Calculated properties

At the PET-MAD-S 1.6 (machine-learned potential) level, ordered Cd0.5Zn0.5Se0.25Te0.75 (Cm, #8) shows a min. optical phonon freq. at Γ (imag. as negative) of 34.25 cm⁻¹.